Compound	Space group	Case	Method	Remark	Result
hexagonal close-packed Ru	-	Pd–vacancy pair moving on the Ru sublattice, path: the lowest for long-range travel	PBEsol	-	E_mig 2.50 eV
sapphire (Al₂O₃)	-	N-on-O substitution (NO), q = -1, defect density 1×10²⁰ cm⁻³, RTA at 300 K, without phonon-carrier scattering	PBEsol (partly with r2SCAN force constants) + T-matrix and Boltzmann transport	the same calculation in r2SCAN missed its lab check on dopants that give free carriers; the defect's scattering is probably a little low	cut-off frequency below which phonon modes account for 50% of the lattice heat conduction 4.8 THz; Λph at 50% cumulative κph 52 nm
CF₂/α-MoO₃(010) adsorption system, bare surface	-	undissociated, 0.77 molecules/nm²	HSE06-D3//r2SCAN+rVV10	not checked against measurements; electrons probably enter the slab's conduction band, so it's sensitive to the cell and method	ΔE_ads (negative means binding) -2.08 eV
a free-standing (112) film of 8 cation layers cut from tetragonal (P42/nmc) Hf0.5Zr0.5O2	-	indexed on a 3.6 × 3.6 × 5.2 Å cell, Hf and Zr in alternate planes, with 3 NH3 taken up on each face per 37 Å² cell	r2SCAN+rVV10	not checked against measurements; it may have no barrier to the lower form; only metastable	mean QTAIM charge of the cations in cation plane 1 from the surface (top and bottom averaged) 2.62 e; mean QTAIM charge of the cations in cation plane 2 from the surface (top and bottom averaged) 2.68 e; mean QTAIM charge of the cations in cation plane 3 from the surface (top and bottom averaged) 2.68 e; mean QTAIM charge of the cations in cation plane 4 from the surface (top and bottom averaged) 2.68 e
AuAl2	Fm-3m	(100) surface, fluorite-type structure, 18.0 Å slab, with a stepped cut in a cell of 4.25 × 8.49 Å, for the Al atom 1.19 Å below the outermost atom	r2SCAN	-	q_Bader 0.90 e; nearest Al–Au separation 2.561 angstrom
surface reaction SiCl₂I₂* → SiClI₂* + Cl* on the Ni-terminated δ-Ni₂Si(100) surface (axes b < a < c)	-	-	harmonic transition-state theory on rev-vdW-DF2	this method missed its lab check on barriers; the saddle is mainly another motion than the bond's breaking	log10 of the forward rate coefficient in s⁻¹ at 200 °C 9.9; log10 of the forward rate coefficient in s⁻¹ at 300 °C 10.4; log10 of the forward rate coefficient in s⁻¹ at 400 °C 10.8; log10 of the reactive uptake coefficient per gas-surface collision at T = 300 °C 0.0
the reaction Ti(HI)(NH)I2* → Ti(NH)I2* + HI* on N/Ti-terminated TiN(100)	-	-	harmonic transition-state theory on optB88-vdW//rev-vdW-DF2	the same calculation in rev-vdW-DF2 missed its lab check on barriers	log10 of the forward rate coefficient in s⁻¹ at 200 °C 12.1; log10 of the forward rate coefficient in s⁻¹ at 300 °C 12.1; log10 of the forward rate coefficient in s⁻¹ at 400 °C 12.2; log10 of the reverse rate constant in s⁻¹ at 300 °C, per site at unit coverages 12.3
α-Ge	-	substitutional Hg dopant (HgGe), total magnetic moment 2 μB for q = 0 and 1 μB for q = -1	DD-r2SCAN	the spin is unsure; depends on the cell's size; such values missed their lab check	vertical photoluminescence energy for electron capture at charge 0 0.50 eV; E_abs for electron photoemission to the conduction band from q = -1 (vertical) 0.56 eV; vertical luminescence energy for valence-band hole capture, initial defect charge -1 0.14 eV; vertical photoionisation energy for hole release from charge state 0 0.21 eV